{"formula": "bare silicon (001) surface with a 2×1 reconstruction", "case": "band of the Ge-H stretch of GeH bonded to three Si (one mode per cell) at the reacting site after the step AsH3(g) → AsH2* + H* (at neighbouring atoms of two dimers in one row (bare Si and bare Ge)), 2.4 nm² cell", "xc": "rev-vdW-DF2", "remark": "the product may have lower forms", "average length of the stretching bonds [Å]": 1.549}
{"formula": "amorphous SiO2 with 4.1 OH per nm²", "case": "band of the antisymmetric Si-O stretch of O bonded to two Si (one mode per cell) at the reacting site after the step O-H* + Si(nPr)Cl3 → O-Si(nPr)Cl2* + HCl, 1.5 nm² cell", "xc": "rev-vdW-DF2", "remark": "one small patch, and a learned potential made the glass; the product may have lower forms", "average length of the stretching bonds [Å]": 1.625}